DFT results

an unsupported 12-cation-layer (001) slab cleaved from ferroelectric o-HfO2 (Pca21) (P ∥ c, 1×2 cell, 1 O²⁻ moved (P− face → P+ face) per 52 Å²) was studied in r²SCAN+rVV10 (remark: not checked against measurements), where its average Bader charge per cation in cation layer 7 from the P+ surface equals 2.66 e, its average Bader charge per cation in cation layer 8 from the P+ surface equals 2.66 e, its average Bader charge per cation in cation layer 9 from the P+ surface equals 2.66 e, its average Bader charge per cation in cation layer 10 from the P+ surface equals 2.66 e, its average Bader charge per cation in cation layer 11 from the P+ surface equals 2.65 e and its average Bader charge per cation in cation layer 12 from the P+ surface equals 2.56 e.

a free-standing (011) film of 8 cation layers cut from polar orthorhombic (Pca21) ZrO2 (polar axis c, with 3 × (O replaced by NH) on each face per 38 Å² cell) was studied in r²SCAN+rVV10 (remark: not checked against measurements; it may have no barrier to the lower form; only metastable), where its average Bader charge per cation in cation layer 7 from the P+ surface equals 2.61 e and its average Bader charge per cation in cation layer 8 from the P+ surface equals 2.53 e.

Within r²SCAN+rVV10, an M-phase (P21/c) Hf0.5Zr0.5O2 (110) film with 8 layers of metal ions and vacuum on both sides (ordering: alternating Hf/Zr planes, surface substitution: O → 2 F, substitutions per face per cell: 1, cell area: 38 Å²) (remark: not checked against measurements) is found to have an average Bader charge on the cations of cation plane 7, counting from the surface of higher vacuum energy of 2.68 e and an average Bader charge on the cations of cation plane 8, counting from the surface of higher vacuum energy of 2.66 e.